First-principles data

With MGGAC, we obtain for the hexagonal Ca2Zn2SiGe (11-20) surface (P-6m2) (film 8.4 angstroms in thickness) an IP of 3.94 eV.